crystal, case, functional, remark, "infrared intensity (per cell, field normal to the surface) [km/mol]"
"SiO2 (amorphous, surface OH: 4.1 nm⁻²)", "band of the antisymmetric deformation of CH3 bonded to C (3 modes per cell) at the reacting site before the step O-H* + (O)2Hf(NEtMe)2* → (O)3Hf(NEtMe)* + HNEtMe (earlier: Hf(NEtMe)4 binds at O-H and loses NEtMe as HNEtMe, then the grafted group loses NEtMe as HNEtMe to another O-H), 1.5 nm² cell", rev-vdW-DF2, "not checked against measurements; one small patch, and a learned potential made the glass", 2.6